Calculated properties

Ga₂Hf₃ in P4/mbm, tetragonal, (001) plane strained biaxially by +3%, remaining dimensions unchanged
functional: GGA-PBEsol
density of states within about 0.2 eV of the Fermi level: 1.073 states/eV per atom
energy relative to the unstrained cell: 28.44 meV/atom
mean in-plane stress, positive in tension: 7.427 GPa

VAg₃Se₄ in P4̄3m, cubic
functional: HSE
calculated band gap: 1.60 eV

Sc2MnCuAl4 in Amm2
functional: DFT-LDA
net moment: 0.20 μB/atom

C7H4NiO2S7 in C2/c, at 1 GPa
functional: MACE-MPA-0+D3(BJ) (machine-learned potential)
lowest optical phonon at the zone centre (negative if imaginary): 36.21 cm⁻¹